DFT results

Formula & System & Theory & Remark & Result \\
\hline
β-Si3N4(0001) slab with surface densities of 6.0 nm⁻² for Cl and 6.0 nm⁻² for NH & tetrakis(dimethylamido)hafnium adsorbed, A = 1.50 nm² per cell & r2SCAN+rVV10 & - & μ_cell(after adsorption) − μ_cell(before adsorption), positive for the positive end outward 0.06 e Å; adsorption-energy ZPE correction 0.03 eV; molar entropy of adsorption (harmonic) at 250 °C and 1 bar -215 J/(mol K) \\
bare Ru(0001) & H2O adsorbed on a full inhibitor layer of 1-octanethiol (bound by OctSH → C8H17S* + ½ H2; 5.7 per nm²), 1.57 nm² cell & r2SCAN+rVV10 & - & μ_cell(after adsorption) − μ_cell(before adsorption), positive for the positive end outward -0.18 e Å; adsorption-induced work function change 0.20 eV; adsorption-energy ZPE correction 0.07 eV; molar entropy of adsorption (harmonic) at 250 °C and 1 bar -135 J/(mol K) \\
aminated monoclinic HfO2(001), with 3.8 bridging NH2 and 3.8 bridging OH per nm² & MoO2Cl2 adsorbed, 1.06 nm² cell & r2SCAN+rVV10 & the slab has a lower form & μ_cell(after adsorption) − μ_cell(before adsorption), positive for the positive end outward -0.71 e Å; adsorption-energy ZPE correction 0.04 eV; molar entropy of adsorption (harmonic) at 250 °C and 1 bar -191 J/(mol K) \\
dried amorphous SiO2, with strained, exposed Si and 1.4 free OH per nm² & (1-ethyl-1,4-cyclohexadiene)(ethylbenzene)ruthenium adsorbed, 1.45 nm² cell & r2SCAN+rVV10 & a lower, reacted state exists; one patch of a glass that a learned potential made; the slab has a lower form & μ_cell(after adsorption) − μ_cell(before adsorption), positive for the positive end outward -0.12 e Å; adsorption-energy ZPE correction 0.04 eV \\